First-principles data

[PET-MAD-S 1.6 (machine-learned potential)] orthorhombic Ca2Y2AgAuTe6 (space group #38): volume = 29.5 Å^3/atom